First-principles data

LiHg2AlSe4 (space group I-4) by HSE12+SOC => me* 0.17 m_e
Bi2TeO6 (space group Aea2) by GGA-PBEsol => me* 0.46 m_e
C4H8N2S2 (space group C2/c), P = 6 GPa by r2SCAN+D3(BJ) => me* 1.63 m_e
C21H12OSe2 (space group P2/c) by BEEF-vdW (remark: doubtful) => me* 4.55 m_e
Rb3VSeTe3 (space group R3m) by r²SCAN => me* 1.24 m_e
cotunnite-type CaF2 by HLE17 => me* 1.64 m_e
Ga4AlBAs4Sb2 (space group Cm) by r2SCAN+SOC => me* 0.07 m_e
C2H8Cl2N4Te2Zn (space group P-1) by GGA-PBEsol (remark: doubtful) => me* 1.63 m_e